## amorphous ternary oxide containing indium and gallium in a mole ratio of 3 to 1, In atom (bonded to 5 O; 3.54 Å from the defect) at interstitial H (charge -1; as H on metal; nearest metals In at 1.7 Å, In at 2.0 Å, In at 3.0 Å, In at 3.3 Å and In at 3.4 Å)
r²SCAN results
remark: not checked against measurements; a learned potential made the glass; usually not the lowest form at this charge; without the cell's charged background, about 0.2 eV higher per unit of positive charge; with the core hole its sign may differ
In 1s binding energy shift in the initial-state approximation, relative to the In mean in the pristine film: 0.42 eV
initial-state chemical shift of the In 1s XPS binding energy from the same atom's defect-free value: -0.12 eV

## a-InGaZnO (In:Ga:Zn = 10:1:1), In atom (bonded to 6 O; 3.35 Å from the defect) at an O vacancy with one H 2.1 Å away (charge -1; as H on metal; the missing O was bonded to 3 In and 1 Zn; the metals nearest to the vacant site are In at 1.6 Å, In at 1.8 Å, Zn at 2.4 Å, In at 2.8 Å and In at 3.5 Å)
r²SCAN results
remark: not checked against measurements; a learned potential made the glass; it may ionize in a larger cell; metals trap two of the electrons, and in HSE06 such forms are almost never as stable as charge +1; without the cell's charged background, about 0.2 eV higher per unit of positive charge; with the core hole its sign may differ
In 1s binding energy shift in the initial-state approximation, relative to the In mean in the pristine film: 0.01 eV
initial-state chemical shift of the In 1s XPS binding energy from the same atom's defect-free value: 0.06 eV

## amorphous ternary oxide containing indium and zinc in a mole ratio of 1 to 1, In atom (bonded to 5 O; 3.12 Å from the defect) at interstitial H (charge +1; as a hydroxyl; nearest metals Zn at 2.3 Å, Zn at 2.3 Å, Zn at 2.6 Å, In at 2.6 Å and In at 2.8 Å)
r²SCAN results
remark: not checked against measurements; a learned potential made the glass; without the cell's charged background, about 0.2 eV higher per unit of positive charge; with the core hole its sign may differ
In 1s binding energy shift in the initial-state approximation, relative to the In mean in the pristine film: 0.33 eV
initial-state chemical shift of the In 1s XPS binding energy from the same atom's defect-free value: 0.12 eV

## amorphous In-Zn oxide (In:Zn = 5:1), In atom (bonded to 5 O; to 6 O without the defect; 2.64 Å from the defect) at an O vacancy (charge +2; the missing O was bonded to 3 In; nearest metals In at 2.5 Å, In at 2.6 Å, In at 2.6 Å, In at 3.4 Å and In at 3.4 Å)
r²SCAN results
remark: not checked against measurements; a learned potential made the glass; without the cell's charged background, about 0.2 eV higher per unit of positive charge; with the core hole its sign may differ
In 1s binding energy shift in the initial-state approximation, relative to the In mean in the pristine film: 0.60 eV
initial-state chemical shift of the In 1s XPS binding energy from the same atom's defect-free value: 0.47 eV

## amorphous In-Ga-Zn oxide (In:Ga:Zn = 4:1:1), In atom (bonded to 4 O; to 6 O without the defect; 2.55 Å from the defect) at an O vacancy with one H 4.1 Å away (charge -1; as H on metal; the missing O was bonded to 3 In and 1 Ga; the metals nearest to the vacant site are In at 1.6 Å, In at 1.7 Å, In at 2.5 Å, In at 3.3 Å and In at 3.4 Å)
r²SCAN results
remark: not checked against measurements; a learned potential made the glass; it may ionize in a larger cell; metals trap two of the electrons, and in HSE06 such forms are almost never as stable as charge +1; without the cell's charged background, about 0.2 eV higher per unit of positive charge; with the core hole its sign may differ
In 1s binding energy shift in the initial-state approximation, relative to the In mean in the pristine film: 0.09 eV
initial-state chemical shift of the In 1s XPS binding energy from the same atom's defect-free value: 0.17 eV

## In2O3 in the amorphous state, In atom (bonded to 5 O; to 6 O without the defect; 3.04 Å from the defect) at interstitial H (charge +1; as a hydroxyl; nearest metals In at 2.5 Å, In at 2.6 Å, In at 2.7 Å, In at 2.8 Å and In at 3.0 Å)
r²SCAN results
remark: not checked against measurements; a learned potential made the glass; without the cell's charged background, about 0.2 eV higher per unit of positive charge; with the core hole its sign may differ
In 1s binding energy shift in the initial-state approximation, relative to the In mean in the pristine film: -0.01 eV
initial-state chemical shift of the In 1s XPS binding energy from the same atom's defect-free value: 0.07 eV

## amorphous In-Ga-Zn oxide (In:Ga:Zn = 3:2:1), In atom (bonded to 6 O; 3.78 Å from the defect) at an O vacancy holding one H (charge -1; as H on metal; the missing O was bonded to 2 In, 1 Ga and 1 Zn; nearest metals Ga at 1.6 Å, In at 2.1 Å, In at 2.2 Å, Zn at 2.9 Å and Zn at 3.0 Å)
r²SCAN results
remark: not checked against measurements; a learned potential made the glass; it may ionize in a larger cell; metals trap two of the electrons, and in HSE06 such forms are almost never as stable as charge +1; without the cell's charged background, about 0.2 eV higher per unit of positive charge; with the core hole its sign may differ
In 1s binding energy shift in the initial-state approximation, relative to the In mean in the pristine film: -0.23 eV
initial-state chemical shift of the In 1s XPS binding energy from the same atom's defect-free value: -0.02 eV

## a-InGaZnO (In:Ga:Zn = 2:1:2), In atom (bonded to 6 O; 3.86 Å from the defect) at interstitial H (charge -1; as a hydroxyl; nearest metals Zn at 2.6 Å, Zn at 2.7 Å, In at 2.7 Å, Ga at 3.0 Å and Zn at 3.2 Å)
r²SCAN results
remark: not checked against measurements; a learned potential made the glass; it may ionize in a larger cell; metals trap two of the electrons, and in HSE06 such forms are almost never as stable as charge +1; includes a lasting rearrangement of the glass; without the cell's charged background, about 0.2 eV higher per unit of positive charge; with the core hole its sign may differ
In 1s binding energy shift in the initial-state approximation, relative to the In mean in the pristine film: -0.18 eV
initial-state chemical shift of the In 1s XPS binding energy from the same atom's defect-free value: -0.09 eV

## a-InGaZnO (In:Ga:Zn = 2:1:1), In atom (bonded to 5 O; to 6 O without the defect; 2.16 Å from the defect) at an O vacancy (charge 0; the missing O was bonded to 1 In, 2 Ga and 1 Zn; nearest metals Ga at 1.6 Å, Ga at 1.6 Å, In at 2.2 Å, Zn at 2.4 Å and In at 3.7 Å)
r²SCAN results
remark: not checked against measurements; a learned potential made the glass; with the core hole its sign may differ
In 1s binding energy shift in the initial-state approximation, relative to the In mean in the pristine film: 0.70 eV
initial-state chemical shift of the In 1s XPS binding energy from the same atom's defect-free value: 0.45 eV

## amorphous ternary oxide containing indium and zinc in a mole ratio of 2 to 1, In atom (bonded to 5 O; 3.75 Å from the defect) at an O vacancy holding one H (charge +1; as H on metal; the missing O was bonded to 4 In and 1 Zn; nearest metals Zn at 2.1 Å, In at 2.3 Å, In at 2.3 Å, In at 2.5 Å and In at 2.7 Å)
r²SCAN results
remark: not checked against measurements; a learned potential made the glass; without the cell's charged background, about 0.2 eV higher per unit of positive charge; with the core hole its sign may differ
In 1s binding energy shift in the initial-state approximation, relative to the In mean in the pristine film: 0.05 eV
initial-state chemical shift of the In 1s XPS binding energy from the same atom's defect-free value: 0.01 eV

## amorphous ternary oxide containing indium and zinc in a mole ratio of 1 to 2, In atom (with a share of the trapped electrons; neighbours O at 2.16, 2.17, 2.22 and 2.34 Å; nearest metal Zn at 2.80 Å; 1.85 Å from the defect) at an O vacancy holding one H (charge -1; as H on metal; the missing O was bonded to 2 In and 2 Zn; nearest metals In at 1.9 Å, Zn at 2.1 Å, Zn at 2.1 Å, In at 2.2 Å and Zn at 3.5 Å)
r²SCAN results
remark: not checked against measurements; a learned potential made the glass; it may ionize in a larger cell; metals trap two of the electrons, and in HSE06 such forms are almost never as stable as charge +1; without the cell's charged background, about 0.2 eV higher per unit of positive charge; with the core hole its sign may differ
In 1s binding energy shift in the initial-state approximation, relative to the In mean in the pristine film: 0.09 eV
initial-state chemical shift of the In 1s XPS binding energy from the same atom's defect-free value: 0.28 eV

## a-InGaZnO (In:Ga:Zn = 2:3:1), In atom (bonded to 6 O; 2.80 Å from the defect) at an O vacancy holding two H (charge +2; as one H on metal and a hydroxyl; the missing O was bonded to 1 In and 2 Ga; nearest metals Ga at 1.9 Å, In at 2.1 Å, Ga at 2.5 Å, In at 3.1 Å and Ga at 3.5 Å)
r²SCAN results
remark: not checked against measurements; a learned potential made the glass; without the cell's charged background, about 0.2 eV higher per unit of positive charge; with the core hole its sign may differ
In 1s binding energy shift in the initial-state approximation, relative to the In mean in the pristine film: 0.34 eV
initial-state chemical shift of the In 1s XPS binding energy from the same atom's defect-free value: 0.44 eV

## a-InGaZnO (In:Ga:Zn = 3:1:1), In atom (bonded to 5 O and 1 H; to 5 O without the defect; 2.20 Å from the defect) at interstitial H (charge -1; as H on metal; nearest metals In at 1.9 Å, In at 2.2 Å, Ga at 2.8 Å, Zn at 2.9 Å and In at 2.9 Å)
r²SCAN results
remark: not checked against measurements; a learned potential made the glass; usually not the lowest form at this charge; without the cell's charged background, about 0.2 eV higher per unit of positive charge; with the core hole its sign may differ
In 1s binding energy shift in the initial-state approximation, relative to the In mean in the pristine film: 0.35 eV
initial-state chemical shift of the In 1s XPS binding energy from the same atom's defect-free value: -0.05 eV

## amorphous In-Ga-Zn oxide (In:Ga:Zn = 1:1:4), In atom (with a share of the trapped electrons; neighbours O at 2.12, 2.19 and 2.23 Å; nearest metal Zn at 2.57 Å; 3.89 Å from the defect) at an O vacancy holding one H (charge -1; as H on metal; the missing O was bonded to 1 In and 3 Zn; nearest metals Zn at 1.7 Å, Zn at 1.9 Å, Zn at 2.0 Å, In at 2.4 Å and Zn at 3.6 Å)
r²SCAN results
remark: not checked against measurements; a learned potential made the glass; it may ionize in a larger cell; metals trap two of the electrons, and in HSE06 such forms are almost never as stable as charge +1; includes a lasting rearrangement of the glass; without the cell's charged background, about 0.2 eV higher per unit of positive charge; with the core hole its sign may differ
In 1s binding energy shift in the initial-state approximation, relative to the In mean in the pristine film: 0.10 eV
initial-state chemical shift of the In 1s XPS binding energy from the same atom's defect-free value: -0.43 eV

## amorphous In-Ga-Zn oxide (In:Ga:Zn = 1:3:6), In atom (bonded to 5 O; to 6 O without the defect; 2.48 Å from the defect) at an O vacancy (charge 0; the missing O was bonded to 3 In and 1 Zn; nearest metals In at 2.0 Å, Zn at 2.4 Å, In at 2.5 Å, In at 2.5 Å and In at 3.0 Å)
r²SCAN results
remark: not checked against measurements; a learned potential made the glass; it may ionize in a larger cell; with the core hole its sign may differ
In 1s binding energy shift in the initial-state approximation, relative to the In mean in the pristine film: 0.12 eV
initial-state chemical shift of the In 1s XPS binding energy from the same atom's defect-free value: 0.10 eV

## amorphous ternary oxide containing indium and zinc in a mole ratio of 1 to 3, In atom (bonded to 5 O; to 6 O without the defect; 2.69 Å from the defect) at an O vacancy holding two H (charge 0; as two H on metals; the missing O was bonded to 3 In and 1 Zn; nearest metals In at 1.7 Å, Zn at 2.3 Å, In at 2.4 Å, In at 2.7 Å and In at 3.6 Å)
r²SCAN results
remark: not checked against measurements; a learned potential made the glass; with the core hole its sign may differ
In 1s binding energy shift in the initial-state approximation, relative to the In mean in the pristine film: 0.04 eV
initial-state chemical shift of the In 1s XPS binding energy from the same atom's defect-free value: 0.05 eV

## amorphous In-Ga oxide (In:Ga = 1:5), In atom (bonded to 6 O; 3.63 Å from the defect) at an O vacancy holding one H (charge +1; as H on metal; the missing O was bonded to 1 In and 2 Ga; nearest metals Ga at 1.7 Å, Ga at 1.8 Å, In at 2.6 Å, Ga at 3.3 Å and In at 3.7 Å)
r²SCAN results
remark: not checked against measurements; a learned potential made the glass; without the cell's charged background, about 0.2 eV higher per unit of positive charge; with the core hole its sign may differ
In 1s binding energy shift in the initial-state approximation, relative to the In mean in the pristine film: -0.31 eV
initial-state chemical shift of the In 1s XPS binding energy from the same atom's defect-free value: 0.00 eV

## amorphous In-Ga-Zn oxide (In:Ga:Zn = 1:4:1), In atom (bonded to 6 O; 3.94 Å from the defect) at an O vacancy holding one H (charge +1; as H on metal; the missing O was bonded to 2 Ga; nearest metals Ga at 1.8 Å, Ga at 2.4 Å, Zn at 2.7 Å, Ga at 2.9 Å and Zn at 3.0 Å)
r²SCAN results
remark: not checked against measurements; a learned potential made the glass; without the cell's charged background, about 0.2 eV higher per unit of positive charge; with the core hole its sign may differ
In 1s binding energy shift in the initial-state approximation, relative to the In mean in the pristine film: 0.37 eV
initial-state chemical shift of the In 1s XPS binding energy from the same atom's defect-free value: 0.07 eV

## a-InGaZnO (In:Ga:Zn = 3:1:2), In atom (bonded to 6 O; to 5 O without the defect; 3.99 Å from the defect) at an O vacancy holding two H (charge 0; as two H on metals; the missing O was bonded to 4 In; nearest metals In at 2.1 Å, In at 2.2 Å, In at 2.5 Å, In at 2.5 Å and Ga at 3.6 Å)
r²SCAN results
remark: not checked against measurements; a learned potential made the glass; with the core hole its sign may differ
In 1s binding energy shift in the initial-state approximation, relative to the In mean in the pristine film: 0.14 eV
initial-state chemical shift of the In 1s XPS binding energy from the same atom's defect-free value: -0.06 eV

## amorphous ternary oxide containing indium and gallium in a mole ratio of 2 to 1, In atom (bonded to 6 O; to 5 O without the defect; 3.84 Å from the defect) at an O vacancy holding one H (charge -1; as H on metal; the missing O was bonded to 1 In and 2 Ga; nearest metals Ga at 1.8 Å, Ga at 2.0 Å, In at 2.4 Å, Ga at 2.8 Å and In at 3.1 Å)
r²SCAN results
remark: not checked against measurements; a learned potential made the glass; it may ionize in a larger cell; metals trap two of the electrons, and in HSE06 such forms are almost never as stable as charge +1; without the cell's charged background, about 0.2 eV higher per unit of positive charge; with the core hole its sign may differ
In 1s binding energy shift in the initial-state approximation, relative to the In mean in the pristine film: 0.21 eV
initial-state chemical shift of the In 1s XPS binding energy from the same atom's defect-free value: -0.02 eV

## amorphous ternary oxide containing indium and gallium in a mole ratio of 1 to 2, In atom (bonded to 6 O; 3.47 Å from the defect) at an O vacancy holding one H (charge -1; as H on metal; the missing O was bonded to 1 In and 3 Ga; nearest metals Ga at 1.4 Å, Ga at 2.0 Å, Ga at 2.3 Å, In at 3.1 Å and Ga at 3.3 Å)
r²SCAN results
remark: not checked against measurements; a learned potential made the glass; metals trap two of the electrons, and in HSE06 such forms are almost never as stable as charge +1; without the cell's charged background, about 0.2 eV higher per unit of positive charge; with the core hole its sign may differ
In 1s binding energy shift in the initial-state approximation, relative to the In mean in the pristine film: -0.03 eV
initial-state chemical shift of the In 1s XPS binding energy from the same atom's defect-free value: 0.20 eV

## amorphous In-Ga-Zn oxide (In:Ga:Zn = 1:2:1), In atom (bonded to 5 O; 2.58 Å from the defect) at an O vacancy holding one H (charge +1; as H on metal; the missing O was bonded to 1 In and 2 Ga; nearest metals Ga at 1.7 Å, In at 2.7 Å, Ga at 2.9 Å, Ga at 3.0 Å and Zn at 3.1 Å)
r²SCAN results
remark: not checked against measurements; a learned potential made the glass; without the cell's charged background, about 0.2 eV higher per unit of positive charge; with the core hole its sign may differ
In 1s binding energy shift in the initial-state approximation, relative to the In mean in the pristine film: -0.34 eV
initial-state chemical shift of the In 1s XPS binding energy from the same atom's defect-free value: -0.01 eV

## a-InGaZnO (In:Ga:Zn = 1:1:2), In atom (bonded to 5 O; 2.70 Å from the defect) at interstitial H (charge +1; as a hydroxyl; nearest metals Ga at 2.5 Å, Zn at 2.6 Å, Ga at 2.7 Å, In at 2.7 Å and In at 2.8 Å)
r²SCAN results
remark: not checked against measurements; a learned potential made the glass; includes a lasting rearrangement of the glass; without the cell's charged background, about 0.2 eV higher per unit of positive charge; with the core hole its sign may differ
In 1s binding energy shift in the initial-state approximation, relative to the In mean in the pristine film: 0.16 eV
initial-state chemical shift of the In 1s XPS binding energy from the same atom's defect-free value: 0.25 eV

## amorphous phase of InGaZnO4 (270 K/ps quench), In atom (bonded to 6 O; 3.73 Å from the defect) at an O vacancy holding one H (charge -1; as H on metal; the missing O was bonded to 1 In, 1 Ga and 2 Zn; nearest metals Ga at 1.7 Å, Zn at 1.9 Å, In at 2.1 Å, Zn at 2.2 Å and Zn at 3.4 Å)
r²SCAN results
remark: not checked against measurements; a learned potential made the glass; metals trap two of the electrons, and in HSE06 such forms are almost never as stable as charge +1; without the cell's charged background, about 0.2 eV higher per unit of positive charge; with the core hole its sign may differ
In 1s binding energy shift in the initial-state approximation, relative to the In mean in the pristine film: 0.05 eV
initial-state chemical shift of the In 1s XPS binding energy from the same atom's defect-free value: 0.19 eV